Simulation summary

Crystal & Symmetry & Functional & Remark & Energy of mixing from K2Pt3Te4 and K2Pd3Te4 in the Fmmm structure [meV/atom] \\
\hline
K$_2$Pd$_2$PtTe$_4$ & No. 12 & sX-LDA & doubtful: it includes the strain energy of another functional's geometry & -0.350 \\